| compound | case | theory | remark | ¹⁷O quadrupole coupling C_Q (eQV_zz/h) [MHz] | quadrupolar asymmetry |
|---|---|---|---|---|---|
| In-Ga-Zn oxide (amorphous, 10:1:1 metal atomic ratio) | O atom (bonded to 2 In and 1 Zn; to 3 In and 1 Zn without the defect; 3.31 Å from the defect) at an O vacancy (charge +2; the missing O was bonded to 2 In and 1 Zn; nearest metals In at 2.4 Å, Zn at 2.5 Å, In at 2.6 Å, In at 3.3 Å and In at 3.6 Å) | r2SCAN | such values missed their lab check; a learned potential made the glass; the structure isn't a minimum in HSE06; includes a lasting rearrangement of the glass | 5.73 | 0.26 |